Compound, Symmetry, System, Functional, Result
MgCdGe2P4, I-4, lattice parameters set to MgCdSi2P4 values, DFT (r2SCAN), "lowest Γ-point phonon frequency excluding acoustic modes (imaginary reported as negative) 76.22 cm^-1; orientationally averaged electronic relative permittivity εr,∞ 9.282; direction-averaged n(0) 3.047"
Ba2N2H, C2/c, "+2% biaxial strain in the (001) plane, other dimensions held", DFT (r2SCAN), lowest Γ-point phonon frequency excluding acoustic modes (imaginary reported as negative) 52.33 cm^-1
rhombohedral bismuth, R-3m, uniaxially strained by +1.5% along [1-100], PET-OMat-S (machine-learned potential), lowest Γ-point phonon frequency excluding acoustic modes (imaginary reported as negative) 75.70 cm^-1
CsCuC2, P4/mmm, -, DFT (r2SCAN), lowest Γ-point phonon frequency excluding acoustic modes (imaginary reported as negative) 28.69 cm^-1
AuBO2, Cc, -, MACE-MPA-0 (machine-learned potential), lowest Γ-point phonon frequency excluding acoustic modes (imaginary reported as negative) 55.08 cm^-1
TaIr, P4/mmm, -, PET-OMAD-S (machine-learned potential), lowest Γ-point phonon frequency excluding acoustic modes (imaginary reported as negative) 132.0 cm^-1
NaLiSn2Br6, R3, lattice parameters set to NaLiSn2Cl6 values, DFT-PBEsol, lowest Γ-point phonon frequency excluding acoustic modes (imaginary reported as negative) 43.29 cm^-1
Li3ReO4, I-42m, -, DFT-PBEsol, lowest Γ-point phonon frequency excluding acoustic modes (imaginary reported as negative) 164.5 cm^-1
Cd2Zn2SeTe3, R3m, -, DFT-PBEsol, lowest Γ-point phonon frequency excluding acoustic modes (imaginary reported as negative) 24.20 cm^-1
BaMgCu2, R-3m, lattice parameters set to BaMgAu2 values, DFT-PBEsol, lowest Γ-point phonon frequency excluding acoustic modes (imaginary reported as negative) 58.45 cm^-1
WAlC2, P3m1, -, PET-OMat-S (machine-learned potential), lowest Γ-point phonon frequency excluding acoustic modes (imaginary reported as negative) 171.8 cm^-1
Ba3Bi2, P-3m1, lattice parameters set to Sr3Bi2 values, DFT (r2SCAN), lowest Γ-point phonon frequency excluding acoustic modes (imaginary reported as negative) 53.76 cm^-1